Simulation summary

* B20 MnSi: DFT-PBEsol magnetic moment per atom 0.46 Bohr magnetons per atom; vs observed: saturation moment per atom 0.2 μB (below Curie temperature)